gaseous Hf(tBu)Cl3 (name: (tert-butyl)trichlorohafnium) was studied in binary-encounter-Bethe (BEB) theory on Hartree-Fock orbitals with an ωB97M-V threshold (remark: not checked against measurements; Hartree-Fock's electronic state may differ from DFT's), where its total electron impact ionisation cross-section at 10 eV equals 0.161 Å², its total electron impact ionisation cross-section at 12 eV equals 0.490 Å², its total electron impact ionisation cross-section at 15 eV equals 2.24 Å², its total electron impact ionisation cross-section at 20 eV equals 7.73 Å², its total electron impact ionisation cross-section at 30 eV equals 15.3 Å² and its total electron impact ionisation cross-section at 50 eV equals 21.6 Å².
Within binary-encounter-Bethe (BEB) theory on Hartree-Fock orbitals with an ωB97M-V threshold, gaseous MoCl3(OEt) (name: trichloro(ethoxo)molybdenum) (remark: not checked against measurements; Hartree-Fock's electronic state may differ from DFT's) is found to have a total electron impact ionisation cross-section at 10 eV of 0.117 Å², a total electron impact ionisation cross-section at 12 eV of 0.304 Å², a total electron impact ionisation cross-section at 15 eV of 1.69 Å², a total electron impact ionisation cross-section at 20 eV of 5.94 Å², a total electron impact ionisation cross-section at 30 eV of 12.2 Å² and a total electron impact ionisation cross-section at 50 eV of 17.6 Å².
Within binary-encounter-Bethe (BEB) theory on Hartree-Fock orbitals with an ωB97M-V threshold, gaseous Al(OEt) (name: ethoxoaluminium) (remark: not checked against measurements) is found to have a total electron impact ionisation cross-section at 10 eV of 0.349 Å², a total electron impact ionisation cross-section at 12 eV of 0.961 Å², a total electron impact ionisation cross-section at 15 eV of 2.15 Å², a total electron impact ionisation cross-section at 20 eV of 4.32 Å², a total electron impact ionisation cross-section at 30 eV of 7.32 Å² and a total electron impact ionisation cross-section at 50 eV of 9.60 Å².
Within binary-encounter-Bethe (BEB) theory on Hartree-Fock orbitals with an ωB97M-V threshold, gaseous InCl2(NSi2H6) (name: dichloro(disilylamido)indium) (remark: not checked against measurements) is found to have a total electron impact ionisation cross-section at 10 eV of 0.0173 Å², a total electron impact ionisation cross-section at 12 eV of 0.294 Å², a total electron impact ionisation cross-section at 15 eV of 2.17 Å², a total electron impact ionisation cross-section at 20 eV of 6.83 Å², a total electron impact ionisation cross-section at 30 eV of 13.1 Å² and a total electron impact ionisation cross-section at 50 eV of 18.0 Å².